DFT results

Calculations on Au-site Ag in SrAuP [P-6m2] (x_Ag = 25%) with LAK yield a density of states within about 0.4 eV of the Fermi energy of 0.188 states/eV per atom.
Calculations on YPTe [P21/m] with BLYP yield a density of states within about 0.4 eV of the Fermi energy of 0.275 states/eV per atom.
With DFT (PBEsol), we obtain for a neutral Ga-on-Cr antisite defect in Ti2Cr2GaS8 [Imm2] (cell size N_atoms = 26) a density of states within about 0.4 eV of the Fermi energy of 0.321 states/eV per atom, a spin polarization near E_F of -48.09 %, a net spin magnetic moment per cell of 7.184 μB and a maximum local spin moment of 2.399 μB.
With r2SCAN+SOC, we obtain for a neutral W vacancy in NbWMo2 [P4/mmm] (cell size N_atoms = 32) a density of states within about 0.4 eV of the Fermi energy of 0.630 states/eV per atom.
With r2SCAN+rVV10, we obtain for Cs-site Ba in Cs2KNiF6 [Fm-3m] (1 of 8 replaced) a density of states within about 0.4 eV of the Fermi energy of 0.446 states/eV per atom, a spin polarization near E_F of -53.55 %, a net spin magnetic moment per cell of 10.99 μB and a maximum local spin moment of 2.111 μB.
With GAM, we obtain for La-site Ba in La2Zn3GaGe4 [C222] (1 of 6 replaced) a density of states within about 0.4 eV of the Fermi energy of 0.424 states/eV per atom.
Calculations on a neutral Sn vacancy in Ca3AuSn3Ge2 [P31m] (cell size N_atoms = 27) with DFT (PBEsol) yield a density of states within about 0.4 eV of the Fermi energy of 0.381 states/eV per atom.
Calculations on Fe2Zr3Si4 [C2/m] with DFT (r2SCAN) yield a density of states within about 0.4 eV of the Fermi energy of 0.510 states/eV per atom.
Calculations on NiAgAl2 [P4/mmm] with r2SCAN+rVV10 yield a density of states within about 0.4 eV of the Fermi energy of 0.259 states/eV per atom.
Calculations on Fe6In2B [P-62m] with HISS yield a density of states within about 0.4 eV of the Fermi energy of 0.216 states/eV per atom, a spin polarization near E_F of -6.27 % and a maximum local spin moment of 3.009 μB.
Calculations on Pt2PdAl [P4/mbm] with hybrid DFT (HSE06) yield a density of states within about 0.4 eV of the Fermi energy of 0.434 states/eV per atom.
With hybrid DFT (HSE06), we obtain for a neutral Sb vacancy in Au3In2Sb [C2/m] (cell size N_atoms = 36) (remark: doubtful) a density of states within about 0.4 eV of the Fermi energy of 0.299 states/eV per atom.
With DFT (PBEsol), we obtain for Zr5Mo [P4/mmm] a density of states within about 0.4 eV of the Fermi energy of 1.465 states/eV per atom.
With DFT (PBEsol), we obtain for Fe3CoSi4 [R3] a density of states within about 0.4 eV of the Fermi energy of 0.780 states/eV per atom, a spin polarization near E_F of -2.64 % and a maximum local spin moment of 0.487 μB.
Calculations on HfW2TiO8 [Imm2] with DFT (PBEsol) yield a density of states within about 0.4 eV of the Fermi energy of 0.432 states/eV per atom, a G_Hill of 95.28 GPa, a modulus of elasticity (Hill average) of 253.8 GPa, a ν_H of 0.332, a longitudinal wave velocity of the polycrystalline aggregate of 6.538 km/s and a polycrystalline transverse sound velocity of 3.282 km/s.
Calculations on Bi substituting for Sc in ScCoBN [P4/nmm] (1 in 8) with HISS yield a density of states within about 0.4 eV of the Fermi energy of 0.101 states/eV per atom.